{"compound": "delafossite silver aluminum oxide", "space_group": "R-3m", "system": "at 3 gigapascals", "method": "DFT (r2SCAN)", "remark": "doubtful: the k-mesh, or the interpolation on it, may be too coarse", "c-axis coefficient of thermal expansion (CTE) at 300 K [×10⁻⁶ K⁻¹]": 2.896}
{"compound": "ordered In₀.₅Ga₀.₅F₃", "space_group": "R-3", "method": "DFT (PBEsol)", "remark": "doubtful", "c-axis coefficient of thermal expansion (CTE) at 300 K [×10⁻⁶ K⁻¹]": -1.861}